Calculated properties

Formula & Symmetry & System & Theory & Remark & Result \\
\hline
a-SiO2 slab with 4.1 surface OH per nm² & - & reaction O-[C3H9Si]* + Hf(NEtMe)4 → O-Hf(NEtMe)3* + [C3H9Si]NEtMe (Hf(NEtMe)4 = tetrakis(ethylmethylamido)hafnium) at a full inhibitor layer of (dimethylamino)trimethylsilane (bound by SiMe3(NMe2) + H* → SiC3H9* + C2H7N; 2.8 per nm²), less one molecule per cell,, surface cell area 1.45 nm², p = 10 Pa & transition-state theory on ωB97M-V//r2SCAN+rVV10 & not checked against measurements; one patch of a glass that a learned potential made; other bonds change too; the slab has a lower form; with estimated vibrations & log10 of net reaction events per site per second at 150 °C, disregarding competing reactions -22.5; log10 of net reaction events per site per second at 250 °C, disregarding competing reactions -19.7; log10 of net reaction events per site per second at 350 °C, disregarding competing reactions -17.8 \\
zinc-blende GaSb & F-43m & In on Ga's site, neutral & HSE06 (partly with r2SCAN force constants) + T-matrix & not checked against measurements & resonance frequency for phonon scattering 1.4 THz \\
aqueous [CrF5(H2O)]²⁻ ion & - & octahedral, spin multiplicity 4 & B3LYP-D4/C-PCM with no outer waters & - & shortest bond distance d(Cr–F) 1.896 Å; maximum Cr–F bond length 1.926 Å; r(Cr–O_water) 2.136 Å \\
otherwise H-terminated 1 ML Ge on Si(001)-(2×1) & - & reaction B2H6(g) → BH3* + BH3(g) (dissociative adsorption) at the two atoms of one dimer (bare Ge and bare Ge), in-plane supercell area 2.36 nm² & r2SCAN+rVV10 & the saddle covers only part of the step & transition-state interatomic distance of the B–Ge bond made in the reaction 2.53 Å; transition-state interatomic distance of the B–B bond broken in the reaction 1.88 Å; transition-state interatomic distance of the B–H bond broken in the reaction, smaller of two values 1.34 Å; TS bond length of the longer of the two B–H bonds that are cleaved 1.76 Å; lower limit of the transition-state imaginary frequency 342 cm^-1 \\
zinc-blende InP & F-43m & Te on P's site, charge +1, no free-carrier scattering, 1e20 defects/cm³, 300 K, relaxation-time approximation & PBEsol (partly with r2SCAN force constants) + T-matrix and Boltzmann transport & the same calculation in r2SCAN missed its lab check on dopants that give free carriers; the defect's scattering is probably a little low & phonon frequency at 50% thermal conductivity accumulation 1.1 THz; Λph at 50% cumulative κph 220 nm \\
cubic indium(III) oxide & - & lithium interstitial migration, path: the lowest for long-range travel, charge +1 & DFT-HSE06 & not checked against measurements & lowest eigenvalue of the saddle-point elastic dipole tensor relative to the orientation-averaged ground state (positive for lattice expansion) -5.0 eV; middle principal value of the elastic dipole difference between the transition state and the orientational average of the ground state, positive for expansion 0.6 eV; largest principal value of the saddle-point elastic dipole tensor relative to the orientationally averaged ground-state dipole tensor (positive for lattice expansion) 1.8 eV \\
ligand-exchange pathway from NbCl5 + SiH2Cl2 to NbHCl4 + SiHCl3 in the gas phase & - & - & ωB97M-V//ωB97X-D3(BJ) & not checked against measurements & enthalpy of activation at 298 K (singlet pathway, from separated reactants) 61.8 kJ mol⁻¹ \\
InGaZnO4 (amorphous) & - & O atom (bonded to 1 In, 1 Ga and 2 Zn; 2.64 Å from the defect) at interstitial H (charge -1; as a hydroxyl; nearest metals Ga at 2.3 Å, Ga at 2.4 Å, Zn at 2.4 Å, In at 2.6 Å and Zn at 2.7 Å) & HSE06 on r2SCAN geometries & such values missed their lab check; a learned potential made the glass; it may ionize in a larger cell; metals trap two of the electrons, and in HSE06 such forms are almost never as stable as charge +1; includes a lasting rearrangement of the glass & ¹⁷O quadrupole coupling constant (C_Q) 3.16 MHz \\
breakdown of CH2OH already adsorbed on cobalt (0001) into CH2* and OH* & - & - & harmonic transition-state theory on RPBE//rev-vdW-DF2 & - & log10 of the forward rate constant in s⁻¹ at 200 °C 7.7; log10 of the forward rate constant in s⁻¹ at 300 °C 8.7; log10 of the forward rate constant in s⁻¹ at 400 °C 9.4; log10 kb (s⁻¹ per site, unit coverages) at 300 °C 1.6 \\
hydroxylated monoclinic HfO2(001) slab carrying 7.6 bridging OH groups per square nanometer & - & band of the O-H stretch of hydrogen-bonded OH bonded to two Hf (the lower in wavenumber of 2 such; one mode per cell) at the reacting site after the step O-H* + HfCl4 → O-HfCl3* + HCl, 1.1 nm² per periodic cell & r2SCAN+rVV10 & not checked against measurements; the product may have lower forms & infrared band strength per cell for out-of-plane polarisation 2.4 km/mol \\
gaseous IrF3Cl & - & name: chlorotrifluoroiridium & CCSD(T)//ωB97X-D3(BJ) & not checked against measurements & vertical IP 11.91 eV; vertical first electron affinity 4.20 eV; EA (adiabatic) 4.45 eV; negative-ion vertical detachment energy 4.68 eV \\
bimolecular gas-phase O-transfer step from MoO2F2 + CO to MoOF2 + CO2 & - & - & ωB97X-D3(BJ) & - & Mo–O bond distance (reacting bond, first reactant) 1.66 Å; Mayer bond order of the first reactant's reacting molybdenum–oxygen bond 1.96; Hirshfeld partial charge on the Mo atom of the first reactant 1.10 e \\
a-Si3N4 slab terminated by NH2 (4.3 nm⁻²) and NH (4.3 nm⁻²) & - & reaction [C4H8O]* + Mo(PhEt)2 → [C4H8O]Mo(PhEt)* + PhEt (Mo(PhEt)2 = bis(ethylbenzene)molybdenum) at a full inhibitor layer of butanal (bound by butanal → C4H8O*; 0.9 per nm²), surface cell area 1.16 nm², p = 10 Pa & transition-state theory on HSE06-D3(BJ)//r2SCAN+rVV10 & not checked against measurements; crowded by its periodic images; from a constrained structure, not a true saddle; its edge-sharing tetrahedra may be unusually reactive; one patch of a glass that a learned potential made; the slab has a lower form; with estimated vibrations & log10 of the surface reaction rate constant relative to the adsorbed state, k in s⁻¹, T = 250 °C -11.7 \\
thermal atomic layer deposition of Rh on Rh(111) using [RhCl(CO)2]2, O2 and H2, pulsed in that order & - & doses: 10 Pa for 2 s then 100 Pa for 10 s then 100 Pa for 10 s, with 5 s purges & a mean-field microkinetic model on RPBE//rev-vdW-DF2 (worse than guessing on published processes) & this model missed its lab check; the model has no sink for the precursor's carbon, so any that stays limits growth; unlimited, CVD-like growth from an endless supply of gas; the outcome rests on a by-product's vapour pressure, which is very unsure & net Rh loading per cycle at T = 400 °C 2700 atoms/nm² \\
interstitial O in amorphous In-Ga-Zn oxide (In:Ga:Zn = 4:1:1) & - & at a site where it rests at charge 0 as a peroxide ion, with O bonded to In at 2.16 Å, In at 2.18 Å, and O bonded to Zn at 2.07 Å, In at 2.32 Å, In at 2.40 Å & HISS & a learned potential made the glass; not checked against measurements, and a related check on crystals missed; one site in one model & (0/2−) transition level below the conduction band 1.36 eV; (0/2−) transition level above the valence band 1.90 eV \\
free-standing wurtzite (P6_3mc) GaN(10-10) slab with 6 cation layers & - & 2 by 1 cell, each surface having taken up 5 H2O for every 33 Å² & one-shot HSE06 on r2SCAN+rVV10 orbitals and geometries & not checked against measurements; some molecules are loosely bound and turn easily; sensitive to the arrangement of H & change in ionization potential relative to the bare film (from the bulk VBM, averaged over both surfaces) 0.91 eV \\
dissociation of adsorbed SiI2 into adsorbed SiI and an adsorbed I atom on Si-terminated IrSi(011) (axes b < a < c) & - & - & harmonic transition-state theory on optB88-vdW//rev-vdW-DF2 & the same calculation in rev-vdW-DF2 missed its lab check on barriers & log10 of the forward rate constant in s⁻¹ at 200 °C 9.5; log10 of the forward rate constant in s⁻¹ at 300 °C 10.1; log10 of the forward rate constant in s⁻¹ at 400 °C 10.5; log10 of the reactive uptake coefficient per gas-surface collision at T = 300 °C 0.0 \\
elementary step Ti(NH2)Br4* → TiBr4* + NH2* on TiN(100) with mixed N/Ti termination & - & - & optB88-vdW//rev-vdW-DF2 & the same calculation in rev-vdW-DF2 missed its lab check & Ea from the adsorbed reactant 1.09 eV \\
Ga-doped wurtzite Al0.75Sc0.25N with Ga on 25% of cation sites & - & relaxed lattice parameters and positions (zero stress), one Al24Sc12Ga12N48 SQS, no configurational averaging & DFT-r2SCAN & - & a 3.236 Å; lattice parameter c 5.089 Å \\
AlF3/α-AlF3(01-12) with one AlF3 unit added & - & ligand transfer F* + SiHCl(CH3)2 → Cl* + SiHF(CH3)2, which hands Cl to the added Al atom (originally bonded to 5 F), 1.92 nm² slab cell & HSE06-D3(BJ)//r2SCAN+rVV10 & not checked against measurements & reactant adsorption energy before reaction (negative means binding) -1.07 eV; ΔE (separated reactants → separated products) 0.15 eV; reaction energy before product desorption, relative to the separated reactants -0.05 eV; desorption energy of the gaseous reaction product 0.20 eV; net reaction energy including product desorption, relative to the separated reactants, for the lowest-energy surface form found -0.07 eV \\
H-covered GaN(0001), with one Mg atom in the nearest like top site that isn't bonded to the site & - & reaction H* + H* → H2(g) (recombinative desorption) at two neighbouring top atoms (Ga-H and Ga-H), θ_H = 0.75 ML, cell area 1.05 nm² & r2SCAN+rVV10 & not checked against measurements; other bonds change too; the surface rearranged as it relaxed & ΔE_rxn (separated products) 0.27 eV; reaction energy to the adsorbed products, before desorption 0.07 eV; energy cost of desorbing the gaseous product from the surface 0.21 eV \\
non-crystalline In–Ga–Zn oxide with [In]:[Ga]:[Zn] = 5:1:3 & - & Zn atom (bonded to 4 O; 3.87 Å from the defect) at an O vacancy holding one H (charge +1; as H on metal; the missing O was bonded to 2 In and 1 Zn; nearest metals In at 2.1 Å, In at 2.1 Å, Zn at 2.2 Å, In at 3.2 Å and Zn at 3.2 Å) & HSE06 on r2SCAN geometries & such values missed their lab check; a learned potential made the glass & C_Q (e²qQ/h) of ⁶⁷Zn -32.0 MHz \\
clean Mo(110) & - & C atom (bonded to 3 H and Al) of intact adsorbed AlMe2(OiPr), coverage 0.89 × 10¹⁴ cm⁻² & PBEsol ΔSCF on r2SCAN+rVV10 geometries & its lab check passed, but had no case like this; at best metastable, as a reacted form is lower & C 1s BE (vs. EF, one-point calibration to experiment) 283.54 eV \\
gaseous RuBr(CO)2 & - & name: bromodicarbonylruthenium & CCSD(T)//ωB97X-D3(BJ) & not checked against measurements & vertical IP 9.35 eV; adiabatic ionisation energy 8.65 eV; vertical first electron affinity 2.70 eV; EA (adiabatic) 2.96 eV; negative-ion vertical detachment energy 3.08 eV \\